Computed values

Pd3In (Pm-3m), +2% uniaxial strain along [001], other dimensions held by DFT (LDA) → density of states within about 0.2 eV of the Fermi level 0.822 states/eV per atom, mean Fermi velocity 3.536 10⁵ m/s, energy relative to the unstrained cell 4.071 meV/atom, uniaxial stress, positive in tension 4.202 GPa
Li2SrS2 (P-3m1) by DFT-PBEsol → elastic constant C13 28.52 GPa, elastic constant C33 93.59 GPa, elastic constant C44 36.25 GPa, Poisson's ratio (Hill average) 0.217, longitudinal speed of sound in a polycrystal 5.737 km/s, transverse speed of sound in a polycrystal 3.449 km/s
TaNi5 (F-43m) by PET-MAD-S 1.6 (machine-learned potential) → lowest optical phonon at the zone centre (negative if imaginary) 101.1 cm⁻¹
LaPt2Au (P4/mmm) by DFT-PBEsol (remark: without LO-TO splitting) → highest zone-center phonon frequency 164 cm⁻¹
PbGe2Si5 (I-42m) by hybrid DFT (HSE06) → density 4.503 g/cm³, mean distance to the nearest neighbour 2.405 Å, lattice constant a 5.672 Å, lattice constant c 11.30 Å, mean distance from the Pb site to its 4 nearest neighbours 2.616 Å
Nb2WVC4 (P3m1) by r²SCAN-L → theoretical band gap 0.00 eV
TaV2Mo5 (I4/mmm) by hybrid DFT (HSE06) (remark: doubtful: it includes the strain energy of another functional's geometry) → formation energy -0.12 eV per atom
Ni10SnGe (C2/m) by rev-vdW-DF2 → net magnetic moment 0.14 μB per atom
ScAl2Si2 (P-3m1) by vdW-DF-cx → density of states within about 0.2 eV of the Fermi level 0.368 states/eV per atom
Lu2InBiO6 (R3) by r²SCAN+rVV10 → volume 14.0 Å³ per atom
VIrRh (P6_3/mmc) by DFT (r2SCAN) → density of states within about 0.2 eV of the Fermi level 0.785 states/eV per atom
Pb2CGe (R3m) by DFT (r2SCAN) → density of states within about 0.2 eV of the Fermi level 0.221 states/eV per atom
SrMn2Sn2 (I4/mmm) by DFT-PBEsol → lowest optical phonon at the zone centre (negative if imaginary) 21.36 cm⁻¹
InAlWO6 (P-31c), +2% biaxial strain in the (0001) plane by DFT (r2SCAN) → lowest optical phonon at the zone centre (negative if imaginary) 102.9 cm⁻¹, mean electronic relative permittivity 4.684, long-wavelength refractive index (mean over directions) 2.164, birefringence (extraordinary less ordinary index) -0.139
tetragonal SrHfO3 (I4/mcm), +3% biaxial strain in the (001) plane by optB88-vdW → volume 14.4 Å³ per atom
NbCrC2 (P4/mmm) by DFT (r2SCAN) → volume 10.4 Å³ per atom